First-principles data

Calculations on orthorhombic K₅H₄Cl [Immm] (on the lattice of Rb5H4Cl) with GGA-PBEsol yield a static dielectric constant of 17.1.

With GLLB-SC, we obtain for monoclinic BaPbC₄N₄S₄ [C2] a calculated E_g of 4.97 eV.

With OFR2, we obtain for tetragonal LaIrSiN [P4/nmm] a volume of 16.4 A^3/atom.

With r²SCAN, we obtain for Ga4Te3Se3 [P1] (at 4 GPa) (remark: without LO-TO splitting) a maximum zone-center phonon frequency (no LO-TO splitting) of 287 1/cm.